GGA-PBEsol predicts that Ni₂GeSb (P6̄m2) has a bulk modulus B of 143 GPa.
GGA-PBEsol gives Pt₇Ni (Fm3̄m) a bulk modulus B of 278 GPa.